Simulation summary

formula & symmetry & case & theory & remark & maximum zone-center phonon frequency (no LO-TO splitting) [cm-1] \\
\hline
Ni2In-type MnCoGe & - & - & HSE06 & without LO-TO splitting & 269 \\
SnMo2S5Se & No. 8 & -3% biaxial strain in the (001) plane, other dimensions held & r2SCAN+rVV10 & without LO-TO splitting & 466 \\